Crystal  Symmetry  Functional  Remark  Result
platinum cobalt nickel silicide (PtCo2Ni2Si10)  R3m  MACE-MPA-0 (machine-learned potential)  without LO-TO splitting  highest phonon wavenumber at q = 0 (without LO–TO splitting) 361 1/cm
gallium gold tin antimonide (Ga5Au2SnSb)  Imm2  GGA-PBEsol  -  computed electronic band gap 0.00 eV
cesium cadmium iridium chloride (CsCdIrCl6)  P312  GGA-PBEsol  without LO-TO splitting  highest phonon wavenumber at q = 0 (without LO–TO splitting) 329 1/cm
cesium platinum fluoride (CsPtF6)  R-3m  r2SCAN meta-GGA  -  a 7.964 Å; c 7.900 Å; ρ 5.074 g cm⁻³; mean distance to the closest neighbouring atom 2.053 Å; minimum first-shell distance around Cs 3.060 Å; distance from cesium to the furthest atom in its first coordination sphere 3.221 Å